Computed values

crystal	functional	Hf-N distance in the transition state (breaking bond) [Å]	magnitude of the transition state's imaginary frequency (rigid slab) [cm-1]	net Bader charge on the adsorbate in the transition state [e]	zero-point correction to the forward barrier [eV]
reaction Hf(NH2)CpCl* → HfCpCl* + NH2* on Hf/N-terminated HfN(100)	rev-vdW-DF2	3.14	222	-0.72	-0.03